When ordered Zn0.75Cd0.25S0.5Se0.5 in R-3m, no. 166 is calculated with MACE-MPA-0 (machine-learned potential), the C44 is 31.30 GPa, the polycrystalline Poisson's ratio ν (Hill average) is 0.362, the longitudinal sound velocity v_l (polycrystalline) is 4.168 km/s, the polycrystalline shear wave velocity is 1.940 km/s and the Debye temperature from elastic constants is 243.8 K.
We ran N12 on PtCoNi in P3m1 and found that its mean atomic volume is 12.4 Å³/atom.